First-principles data

Formula  Method  Lowest Γ-point phonon frequency excluding acoustic modes (imaginary reported as negative) [cm⁻¹]
hexagonal LiI  PET-MAD-S 1.6 (machine-learned potential)  31.10